First-principles data

- ordered Cd0.25Hg0.25Zn0.5Te(010) (space group Cm), 4.4 Å film: HSE ⟨dNN⟩ 2.628 angstrom, geometric slab thickness excluding atomic radii 3.156 angstrom, minimum interatomic distance 2.581 angstrom
- CuAlSeTe (space group Cc), (010) surface, 8.2 Å film: WC ionization energy 5.02 eV
- ordered PbS0.5Se0.25Te0.25 (space group P-1), substitutional As on the Te site, 1 in 4: GGA-PBEsol calculated occupied-unoccupied gap 0.000 eV, calculated largest eigenvalue gap in the neighborhood of the Fermi level 0.350 eV
- ordered Mg2Si0.25Sn0.75(111) (space group Pm-3m), 3.8 Å film: HSE ionization energy 3.84 eV
- Mg3PtGa3Ge2(10-10) (space group P-62m), 11.7 Å film: GGA-PBEsol workfunction 3.87 eV
- Sr2CuO3 (space group Immm), Cd substituting for Sr, 1 in 10: HSE (remark: doubtful: it includes the strain energy of another functional's geometry) energy of substitution 4.14 eV
- Zr3Rh2AuAl3(10-10) (space group P-62m), 12.5 Å film: r²SCAN electronic density of states near the Fermi level (within about 0.2 eV) 0.575 states/eV per atom
- YSc3C2S2 (space group P3m1), neutral C-on-S antisite (next to 6 Sc), 32-atom cell, from the pure elements: GGA-PBEsol defect formation energy 6.11 eV
- TiGa2F8(010) (space group C2/m), 3.4 Å film: HSE γ_surf 0.69 J/m²
- TaRuP (space group Pnma), Ir substituting for Ru, 1 in 8: OFR2 electronic density of states near the Fermi level (within about 0.4 eV) 0.368 states/eV per atom
- Li2BaAsP (space group Fmm2): r2SCAN-L mean atomic volume 20.7 Å^3/atom
- YCo4Sn6 (space group I-42m): PET-OMat-S (machine-learned potential) B0 101 GPa